First-principles data

DFT-r2SCAN run on gallium arsenide (GaAs) (F4̄3m), non-dissociated screw dislocation, Burgers vector 1/2⟨110⟩, line along ⟨110⟩, core structure: shuffle set, in the middle of a six-membered ring, dipole array with cores 20 Å apart (remark: not checked against measurements) finished: shortest Ga-As bond (at the core) = 2.38 Å, longest Ga-As bond (at the core) = 2.71 Å